Calculated properties

- wurtzite BP (P63mc): WC energy relative to the zinc blende structure 10.21 meV/atom